Computed values

crystal; system; method; result
gaseous SnH(NH2)2⁻; singlet, anion of: diamidohydridotin; ωB97X-D3(BJ); "Hirshfeld charge on the Sn atom -0.07 e; Hirshfeld charge on the lone H on the central Sn -0.19 e; Hirshfeld charge on each amido ligand -0.37 e"
gaseous SnF4(PMe3)⁺; doublet, cation of: tetrafluoro(trimethylphosphine)tin; ωB97X-D3(BJ); "Hirshfeld charge on the Sn atom 0.97 e; least positive Hirshfeld charge on one F atom -0.24 e; most positive Hirshfeld charge on one F atom -0.20 e; Hirshfeld charge on the trimethylphosphine ligand 0.95 e; Hirshfeld spin population on the Sn atom 0.04; lowest Hirshfeld spin population on one F atom 0.00"